Simulation summary

With HSE06, we obtain for Sb on N's site in wurtzite AlN (space group P63mc) (charge +2, spin 1, about Cs symmetry) a summed spin population Σρ(Al) of 0.35 electrons, a summed spin population Σρ(N) of 0.77 electrons and a summed spin population Σρ(Sb) of 0.88 electrons.